Computed values

α-cristobalite SiO2(101) with 4.9 single silanols per nm², reaction Zn-O-H* + InMe3 → Zn-O-InMe2* + CH4 (next cycle's ligand exchange; following O-H* + ZnMe2 → O-ZnMe* + CH4 and then O-ZnMe* + H2O → O-Zn(OH)* + CH4; the grafted Zn is bonded to one O and one OH of the surface), 1.63 nm² cell; transition-state theory on HSE06-D3(BJ)//r2SCAN+rVV10 (remark: r2SCAN+rVV10 missed its lab check on barriers; a lower path may exist); lg(k/s⁻¹) for passage over the barrier from the adsorbed state at 400 °C 6.3